First-principles data

Formula; System; Theory; Remark; Result
amorphous In-Ga-Zn oxide (In:Ga:Zn = 1:3:2); "O atom (of a hydroxyl; neighbours Zn at 1.95 Å (which has 5 O), In at 2.10 Å (6 O); H at 0.983 Å; 0.98 Å from the defect) at interstitial H (charge +1; as a hydroxyl; nearest metals Zn at 2.3 Å, In at 2.6 Å, Ga at 2.8 Å, Zn at 2.9 Å and Ga at 2.9 Å), 1 eV broadening, energy scale calibrated to ZnO's measured peak"; r²SCAN with a full core hole; "not checked against measurements; a learned potential made the glass; includes a lasting rearrangement of the glass"; σ_peak of the O K-edge absorption (single peak) 1.44 Mb
a-InGaZnO (In:Ga:Zn = 1:1:2); O atom (neighbours Zn at 1.89 Å (which has 4 O), Ga at 1.92 Å (4 O), Ga at 1.95 Å (4 O), Zn at 2.09 Å (4 O)), defect-free, quenched sample 6, 1 eV broadening, energy scale calibrated to ZnO's measured peak; LAK with a full core hole on r²SCAN geometries; "not checked against measurements; a learned potential made the glass"; σ_peak of the O K-edge absorption (single peak) 1.20 Mb
amorphous In2O3; "O atom (neighbours In at 2.06 Å (which has 5 O), In at 2.12 Å (6 O), In at 2.15 Å (6 O); 3.86 Å from the defect) at an O vacancy (charge +2; the missing O was bonded to 4 In; nearest metals In at 2.1 Å, In at 2.1 Å, In at 2.6 Å, In at 3.0 Å and In at 3.5 Å), 1 eV broadening, energy scale calibrated to ZnO's measured peak"; r²SCAN with half a core hole; "not checked against measurements; a learned potential made the glass"; "maximum cross-section σ_max of the 1st of 4 O K-edge absorption peaks 1.07 Mb; O K-edge XAS peak cross-section (peak 2 of 4) 0.79 Mb; O K-edge XAS peak height (absolute cross section, 3rd of 4 peaks) 0.95 Mb; photoabsorption cross-section σ at O K-edge peak 4 of 4 0.46 Mb"
Ga-Zn-O in the amorphous phase (Ga:Zn at. ratio 1:1); O atom (neighbours Ga at 1.91 Å (which has 4 O), Ga at 1.92 Å (4 O), Zn at 1.98 Å (4 O), Zn at 2.25 Å (4 O)), defect-free, quenched sample 2, 1 eV broadening, energy scale calibrated to ZnO's measured peak; LAK with a full core hole on r²SCAN geometries; "not checked against measurements; a learned potential made the glass"; "maximum cross-section σ_max of the 1st of 2 O K-edge absorption peaks 1.34 Mb; O K-edge XAS peak cross-section (peak 2 of 2) 0.38 Mb"
In-Ga-O in the amorphous phase (In:Ga at. ratio 1:2); O atom (neighbours Ga at 1.84 Å (which has 4 O), In at 2.08 Å (5 O), In at 2.27 Å (5 O)), defect-free, quenched sample 7, 1 eV broadening, energy scale calibrated to ZnO's measured peak; LAK with a full core hole on r²SCAN geometries; "not checked against measurements; a learned potential made the glass"; "maximum cross-section σ_max of the 1st of 3 O K-edge absorption peaks 0.71 Mb; O K-edge XAS peak cross-section (peak 2 of 3) 0.84 Mb; O K-edge XAS peak height (absolute cross section, 3rd of 3 peaks) 0.63 Mb"
amorphous In-Ga-Zn oxide (In:Ga:Zn = 2:3:1); "O atom (neighbours Ga at 1.89 Å (which has 5 O), In at 2.12 Å (5 O), In at 2.34 Å (6 O), In at 2.42 Å (4 O); 2.52 Å from the defect) at an O vacancy (charge 0; the missing O was bonded to 2 In, 1 Ga and 1 Zn; nearest metals In at 1.9 Å, Ga at 2.2 Å, Zn at 2.4 Å, In at 2.8 Å and Ga at 3.5 Å), 1 eV broadening, energy scale calibrated to ZnO's measured peak"; LAK with a full core hole on r²SCAN geometries; "not checked against measurements; a learned potential made the glass"; "maximum cross-section σ_max of the 1st of 4 O K-edge absorption peaks 0.97 Mb; O K-edge XAS peak cross-section (peak 2 of 4) 0.91 Mb; O K-edge XAS peak height (absolute cross section, 3rd of 4 peaks) 0.59 Mb; photoabsorption cross-section σ at O K-edge peak 4 of 4 0.41 Mb"
a-InGaZnO (In:Ga:Zn = 1:2:1); mean spectrum of 8 random O atoms, defect-free, quenched sample 7, 1 eV broadening, energy scale calibrated to ZnO's measured peak; r²SCAN with a full core hole; "not checked against measurements; a learned potential made the glass"; "maximum cross-section σ_max of the 1st of 2 O K-edge absorption peaks 0.94 Mb; O K-edge XAS peak cross-section (peak 2 of 2) 0.92 Mb"
In-Ga-O in the amorphous phase (In:Ga at. ratio 1:5); "O atom (neighbours Ga at 1.85 Å (which has 4 O), Ga at 1.89 Å (4 O), In at 2.13 Å (5 O); 2.38 Å from the defect) at an O vacancy (charge +2; the missing O was bonded to 1 In and 2 Ga; nearest metals Ga at 1.9 Å, In at 2.2 Å, Ga at 2.3 Å, Ga at 3.2 Å and Ga at 3.3 Å), 1 eV broadening, energy scale calibrated to ZnO's measured peak"; r²SCAN with half a core hole; "not checked against measurements; a learned potential made the glass"; "maximum cross-section σ_max of the 1st of 2 O K-edge absorption peaks 0.95 Mb; O K-edge XAS peak cross-section (peak 2 of 2) 0.99 Mb"
amorphous In-Zn oxide (In:Zn = 1:1); O atom (neighbours In at 2.03 Å (which has 4 O), In at 2.23 Å (5 O), In at 2.30 Å (6 O), In at 2.32 Å (6 O)), defect-free, quenched sample 6, 1 eV broadening, energy scale calibrated to ZnO's measured peak; r²SCAN with half a core hole; "not checked against measurements; a learned potential made the glass"; "maximum cross-section σ_max of the 1st of 5 O K-edge absorption peaks 0.74 Mb; O K-edge XAS peak cross-section (peak 2 of 5) 0.77 Mb; O K-edge XAS peak height (absolute cross section, 3rd of 5 peaks) 0.88 Mb; photoabsorption cross-section σ at O K-edge peak 4 of 5 0.71 Mb; photoabsorption cross-section σ at O K-edge peak 5 of 5 0.44 Mb"
In-Zn-O in the amorphous phase (In:Zn at. ratio 1:5); O atom (neighbours Zn at 1.97 Å (which has 5 O), Zn at 2.02 Å (4 O), Zn at 2.05 Å (4 O), Zn at 2.15 Å (5 O)), defect-free, quenched sample 3, 1 eV broadening, energy scale calibrated to ZnO's measured peak; r²SCAN with a full core hole; "not checked against measurements; a learned potential made the glass"; "maximum cross-section σ_max of the 1st of 3 O K-edge absorption peaks 1.04 Mb; O K-edge XAS peak cross-section (peak 2 of 3) 0.61 Mb; O K-edge XAS peak height (absolute cross section, 3rd of 3 peaks) 0.56 Mb"
a-InGaZnO (In:Ga:Zn = 1:4:1); "O atom (neighbours Ga at 1.91 Å (which has 5 O), Zn at 2.12 Å (4 O), In at 2.12 Å (5 O), In at 2.37 Å (6 O); 2.41 Å from the defect) at an O vacancy (charge +2; the missing O was bonded to 2 Ga and 1 Zn; nearest metals Ga at 1.9 Å, Zn at 2.1 Å, Ga at 2.6 Å, Ga at 3.4 Å and Ga at 3.4 Å), 1 eV broadening, energy scale calibrated to ZnO's measured peak"; LAK with a full core hole on r²SCAN geometries; "not checked against measurements; a learned potential made the glass; includes a lasting rearrangement of the glass"; "maximum cross-section σ_max of the 1st of 3 O K-edge absorption peaks 1.03 Mb; O K-edge XAS peak cross-section (peak 2 of 3) 0.74 Mb; O K-edge XAS peak height (absolute cross section, 3rd of 3 peaks) 0.35 Mb"
low-density amorphous InGaZnO₄ (5.53 g/cm³); O atom (neighbours Ga at 1.80 Å (which has 4 O), Ga at 1.83 Å (4 O), In at 2.17 Å (6 O)), defect-free, quenched sample 7, 1 eV broadening, energy scale calibrated to ZnO's measured peak; r²SCAN with half a core hole; "not checked against measurements; a learned potential made the glass"; "maximum cross-section σ_max of the 1st of 2 O K-edge absorption peaks 1.27 Mb; O K-edge XAS peak cross-section (peak 2 of 2) 1.14 Mb"
In-Ga-O in the amorphous phase (In:Ga at. ratio 3:1); "O atom (of a hydroxyl; neighbours Ga at 2.11 Å (which has 6 O), In at 2.27 Å (6 O), In at 2.57 Å (6 O); H at 0.974 Å; 0.97 Å from the defect) at interstitial H (charge +1; as a hydroxyl; nearest metals Ga at 2.4 Å, In at 2.6 Å, In at 2.7 Å, In at 2.8 Å and In at 3.1 Å), 1 eV broadening, energy scale calibrated to ZnO's measured peak"; LAK with a full core hole on r²SCAN geometries; "not checked against measurements; a learned potential made the glass"; "maximum cross-section σ_max of the 1st of 3 O K-edge absorption peaks 1.31 Mb; O K-edge XAS peak cross-section (peak 2 of 3) 0.77 Mb; O K-edge XAS peak height (absolute cross section, 3rd of 3 peaks) 0.46 Mb"
a-InGaZnO (In:Ga:Zn = 1:3:6); O atom (neighbours Ga at 1.88 Å (which has 4 O), Zn at 2.00 Å (4 O), Zn at 2.04 Å (4 O), Zn at 2.10 Å (4 O)), defect-free, quenched sample 7, 1 eV broadening, energy scale calibrated to ZnO's measured peak; r²SCAN with half a core hole; "not checked against measurements; a learned potential made the glass"; σ_peak of the O K-edge absorption (single peak) 1.50 Mb
a-InGaZnO (In:Ga:Zn = 3:1:2); O atom (neighbours Ga at 1.87 Å (which has 4 O), Ga at 1.88 Å (4 O), Ga at 1.89 Å (4 O)), defect-free, quenched sample 7, 1 eV broadening, energy scale calibrated to ZnO's measured peak; r²SCAN with half a core hole; "not checked against measurements; a learned potential made the glass"; "maximum cross-section σ_max of the 1st of 3 O K-edge absorption peaks 1.41 Mb; O K-edge XAS peak cross-section (peak 2 of 3) 0.87 Mb; O K-edge XAS peak height (absolute cross section, 3rd of 3 peaks) 0.40 Mb"
a-InGaZnO (In:Ga:Zn = 2:1:3); mean spectrum of 8 random O atoms, defect-free, quenched sample 6, 1 eV broadening, energy scale calibrated to ZnO's measured peak; r²SCAN with a full core hole; "not checked against measurements; a learned potential made the glass"; "maximum cross-section σ_max of the 1st of 2 O K-edge absorption peaks 0.97 Mb; O K-edge XAS peak cross-section (peak 2 of 2) 0.79 Mb"
Ga-Zn-O in the amorphous phase (Ga:Zn at. ratio 1:5); O atom (neighbours Ga at 1.85 Å (which has 4 O), Zn at 1.98 Å (4 O), Zn at 1.98 Å (4 O), Zn at 2.33 Å (5 O)), defect-free, quenched sample 7, 1 eV broadening, energy scale calibrated to ZnO's measured peak; r²SCAN with a full core hole; "not checked against measurements; a learned potential made the glass"; "maximum cross-section σ_max of the 1st of 2 O K-edge absorption peaks 1.13 Mb; O K-edge XAS peak cross-section (peak 2 of 2) 0.39 Mb"
amorphous In-Zn oxide (In:Zn = 2:1); "O atom (neighbours Zn at 1.99 Å (which has 4 O), In at 2.09 Å (6 O), In at 2.11 Å (4 O), In at 2.22 Å (6 O); 3.51 Å from the defect) at an O vacancy (charge 0; the missing O was bonded to 3 In; nearest metals In at 1.7 Å, In at 2.1 Å, In at 3.4 Å, In at 3.6 Å and In at 3.8 Å), 1 eV broadening, energy scale calibrated to ZnO's measured peak"; r²SCAN with half a core hole; "not checked against measurements; a learned potential made the glass; it may ionize in a larger cell"; "maximum cross-section σ_max of the 1st of 2 O K-edge absorption peaks 1.01 Mb; O K-edge XAS peak cross-section (peak 2 of 2) 0.99 Mb"
amorphous Ga2O3; O atom (neighbours Ga at 1.82 Å (which has 4 O), Ga at 1.93 Å (5 O), Ga at 1.95 Å (5 O)), defect-free, quenched sample 8, 1 eV broadening, energy scale calibrated to ZnO's measured peak; LAK with a full core hole on r²SCAN geometries; "not checked against measurements; a learned potential made the glass"; "maximum cross-section σ_max of the 1st of 4 O K-edge absorption peaks 1.13 Mb; O K-edge XAS peak cross-section (peak 2 of 4) 0.71 Mb; O K-edge XAS peak height (absolute cross section, 3rd of 4 peaks) 0.53 Mb; photoabsorption cross-section σ at O K-edge peak 4 of 4 0.37 Mb"
amorphous Ga-Zn oxide (Ga:Zn = 1:2); "O atom (neighbours Ga at 1.84 Å (which has 4 O), Zn at 1.87 Å (4 O), Zn at 1.99 Å (4 O); 2.63 Å from the defect) at an O vacancy (charge +2; the missing O was bonded to 1 Ga and 2 Zn; nearest metals Zn at 2.1 Å, Ga at 2.5 Å, Zn at 2.5 Å, Ga at 2.6 Å and Ga at 3.7 Å), 1 eV broadening, energy scale calibrated to ZnO's measured peak"; LAK with a full core hole on r²SCAN geometries; "not checked against measurements; a learned potential made the glass"; "maximum cross-section σ_max of the 1st of 3 O K-edge absorption peaks 1.11 Mb; O K-edge XAS peak cross-section (peak 2 of 3) 0.90 Mb; O K-edge XAS peak height (absolute cross section, 3rd of 3 peaks) 0.45 Mb"
In-Zn-O in the amorphous phase (In:Zn at. ratio 5:1); O atom (neighbours Zn at 2.05 Å (which has 4 O), In at 2.09 Å (6 O), In at 2.09 Å (6 O), In at 2.19 Å (6 O)), defect-free, quenched sample 2, 1 eV broadening, energy scale calibrated to ZnO's measured peak; r²SCAN with a full core hole; "not checked against measurements; a learned potential made the glass"; "maximum cross-section σ_max of the 1st of 3 O K-edge absorption peaks 1.01 Mb; O K-edge XAS peak cross-section (peak 2 of 3) 0.62 Mb; O K-edge XAS peak height (absolute cross section, 3rd of 3 peaks) 0.64 Mb"
In-Ga-O in the amorphous phase (In:Ga at. ratio 1:1); "O atom (neighbours Ga at 1.96 Å (which has 5 O), In at 2.11 Å (6 O), In at 2.19 Å (6 O), In at 2.27 Å (5 O); 2.09 Å from the defect) at an O vacancy (charge 0; the missing O was bonded to 2 In and 2 Ga; nearest metals Ga at 1.3 Å, In at 1.9 Å, In at 2.2 Å, Ga at 2.6 Å and Ga at 3.6 Å), 1 eV broadening, energy scale calibrated to ZnO's measured peak"; r²SCAN with a full core hole; "not checked against measurements; a learned potential made the glass"; "maximum cross-section σ_max of the 1st of 3 O K-edge absorption peaks 0.89 Mb; O K-edge XAS peak cross-section (peak 2 of 3) 0.82 Mb; O K-edge XAS peak height (absolute cross section, 3rd of 3 peaks) 0.70 Mb"
a-InGaZnO (In:Ga:Zn = 4:2:3); O atom (neighbours Ga at 1.86 Å (which has 4 O), Ga at 1.88 Å (5 O), Zn at 2.04 Å (5 O), Ga at 2.31 Å (5 O)), defect-free, quenched sample 6, 1 eV broadening, energy scale calibrated to ZnO's measured peak; LAK with a full core hole on r²SCAN geometries; "not checked against measurements; a learned potential made the glass"; "maximum cross-section σ_max of the 1st of 2 O K-edge absorption peaks 1.29 Mb; O K-edge XAS peak cross-section (peak 2 of 2) 0.80 Mb"
amorphous In-Ga oxide (In:Ga = 2:1); O atom (neighbours In at 2.05 Å (which has 6 O), In at 2.08 Å (6 O), In at 2.15 Å (6 O)), defect-free, quenched sample 6, 1 eV broadening, energy scale calibrated to ZnO's measured peak; LAK with a full core hole on r²SCAN geometries; "not checked against measurements; a learned potential made the glass"; "maximum cross-section σ_max of the 1st of 3 O K-edge absorption peaks 0.98 Mb; O K-edge XAS peak cross-section (peak 2 of 3) 0.73 Mb; O K-edge XAS peak height (absolute cross section, 3rd of 3 peaks) 0.75 Mb"
Ga-Zn-O in the amorphous phase (Ga:Zn at. ratio 5:1); O atom (neighbours Ga at 1.88 Å (which has 5 O), Ga at 2.01 Å (5 O), Zn at 2.02 Å (4 O), Zn at 2.30 Å (4 O)), defect-free, quenched sample 5, 1 eV broadening, energy scale calibrated to ZnO's measured peak; LAK with a full core hole on r²SCAN geometries; "not checked against measurements; a learned potential made the glass"; "maximum cross-section σ_max of the 1st of 3 O K-edge absorption peaks 1.04 Mb; O K-edge XAS peak cross-section (peak 2 of 3) 0.93 Mb; O K-edge XAS peak height (absolute cross section, 3rd of 3 peaks) 0.57 Mb"
amorphous In-Ga-Zn oxide (In:Ga:Zn = 1:1:4); "O atom (neighbours Ga at 1.96 Å (which has 4 O), Zn at 1.97 Å (4 O), Zn at 2.14 Å (4 O), Zn at 2.14 Å (4 O); 1.78 Å from the defect) at an O vacancy (charge +2; the missing O was bonded to 1 Ga and 3 Zn; nearest metals Ga at 1.8 Å, Zn at 2.0 Å, Zn at 2.3 Å, Zn at 2.5 Å and Ga at 2.9 Å), 1 eV broadening, energy scale calibrated to ZnO's measured peak"; r²SCAN with half a core hole; "not checked against measurements; a learned potential made the glass"; "maximum cross-section σ_max of the 1st of 3 O K-edge absorption peaks 1.26 Mb; O K-edge XAS peak cross-section (peak 2 of 3) 0.95 Mb; O K-edge XAS peak height (absolute cross section, 3rd of 3 peaks) 0.80 Mb"
a-InGaZnO (In:Ga:Zn = 2:1:1); O atom (neighbours Ga at 1.87 Å (which has 4 O), Ga at 1.92 Å (4 O), In at 2.15 Å (6 O)), defect-free, quenched sample 7, 1 eV broadening, energy scale calibrated to ZnO's measured peak; LAK with a full core hole on r²SCAN geometries; "not checked against measurements; a learned potential made the glass"; "maximum cross-section σ_max of the 1st of 2 O K-edge absorption peaks 1.12 Mb; O K-edge XAS peak cross-section (peak 2 of 2) 0.75 Mb"
amorphous Ga-Zn oxide (Ga:Zn = 2:1); O atom (neighbours Ga at 1.84 Å (which has 4 O), Ga at 1.86 Å (5 O), Ga at 1.96 Å (5 O)), defect-free, quenched sample 8, 1 eV broadening, energy scale calibrated to ZnO's measured peak; r²SCAN with half a core hole; "not checked against measurements; a learned potential made the glass"; "maximum cross-section σ_max of the 1st of 3 O K-edge absorption peaks 1.20 Mb; O K-edge XAS peak cross-section (peak 2 of 3) 1.04 Mb; O K-edge XAS peak height (absolute cross section, 3rd of 3 peaks) 0.67 Mb"
amorphous In-Ga-Zn oxide (In:Ga:Zn = 3:2:1); "O atom (of a hydroxyl; neighbours Ga at 1.90 Å (which has 4 O), Zn at 2.00 Å (5 O); H at 1.000 Å; 1.0 Å from the defect) at interstitial H (charge +1; as a hydroxyl; nearest metals Ga at 2.2 Å, Ga at 2.4 Å, Zn at 2.5 Å, In at 3.0 Å and In at 3.0 Å), 1 eV broadening, energy scale calibrated to ZnO's measured peak"; r²SCAN with half a core hole; "not checked against measurements; a learned potential made the glass"; "maximum cross-section σ_max of the 1st of 2 O K-edge absorption peaks 1.71 Mb; O K-edge XAS peak cross-section (peak 2 of 2) 0.50 Mb"